Benchmark for wurtzite AlN

Debye temperature. Calculations give 941.1 K with PET-MAD-S 1.6+D3(BJ) (machine-learned potential), 919.3 K with vdW-DF-cx, 939.5 K with PET-MAD-S 1.6 (machine-learned potential), 928.4 K with rev-vdW-DF2, 969.9 K with rSCAN, 917.3 K with DFT-PBEsol, 961 K with DFT-HSE06, 967 K with DFT-r2SCAN, 929.8 K with DFT (LDA), 871 K with MACE-MPA-0 (machine-learned potential), 935.7 K with revPBE+D3(BJ), 911.4 K with PBEsol+D3, 924.8 K with DFT-PBE and 712.1 K with MEAM (force field). In the lab it is 950 K (wurtzite, 0 K, calorimetric), 962 K (wurtzite, for T < 300 K) and 970 K (300 K).

Hole mobility at 300 K. Calculations give 69.15 cm²/(V s) with PBEsol on HSE06 bands+SOC. Experiment gives 14 cm²/(V s) (wurtzite, highest value).

Young's modulus. Calculations give 327 GPa with PBE0, 300.3 GPa with DFT-PBE, 326 GPa with DFT-HSE06, 336 GPa with r²SCANh, 299.8 GPa with AM05, 299.9 GPa with DFT-PBEsol, 189.5 GPa with CHGNet 0.3.0 (machine-learned potential), 327 GPa with HSEsol, 260.1 GPa with SevenNet-0+D3(BJ) (machine-learned potential), 329.3 GPa with DFT-r2SCAN, 320 GPa with MS2, 306 GPa with OFR2, 330.4 GPa with r²SCAN+D3(BJ) and 309.2 GPa with BLYP. In the lab it is 350 GPa (typical value), 340 GPa and 330 GPa (hexagonal).

C33. Calculations give 355.6 GPa with DFT-PBEsol, 342 GPa with RPBE, 352.8 GPa with AM05, 357 GPa with PBE+D3, 355.1 GPa with DFT-PBE, 362 GPa with vdW-DF3-opt2, 380 GPa with PBE0, 367.5 GPa with revPBE+D3(BJ), 380 GPa with DFT-HSE06, 237.2 GPa with MACE-MPA-0+D3(BJ) (machine-learned potential), 262.5 GPa with MACE-MPA-0 (machine-learned potential), 386 GPa with r²SCAN+D3, 364 GPa with BLYP and 366.8 GPa with RPBE+D3. Experiment gives 390 GPa (wurtzite, 300 K) and 389 GPa (wurtzite, 298 K).

Lattice constant c. Calculations give 4.967 Å with PBE0, 4.974 Å with MS2, 4.993 Å with LAK, 4.923 Å with HSE06+D3, 5.018 Å with DFT-PBE, 4.983 Å with r²SCAN-L, 4.964 Å with revPBE+D3, 4.978 Å with DFT-r2SCAN, 4.968 Å with DFT-HSE06, 4.984 Å with DFT-PBEsol, 5 Å with vdW-DF3-opt2, 4.979 Å with PBE+D3, 4.953 Å with DFT (LDA) and 4.963 Å with r²SCAN+D4. In the lab it is 4.965 Å (cph) and 4.979 Å (hexagonal).